{"compound": "B2 CoAl", "space_group": "Pm-3m", "system": "+2% uniaxial strain along [001]", "method": "SevenNet-l3i5 (machine-learned potential)", "strain energy Es [meV per atom]": 2.112, "axial stress under uniaxial loading (tensile positive) [GPa]": 2.882}
{"compound": "bct indium", "system": "+1.5% biaxial strain in the (110) plane, other dimensions held", "method": "GGA-PBEsol", "remark": "doubtful", "strain energy Es [meV per atom]": 3.624}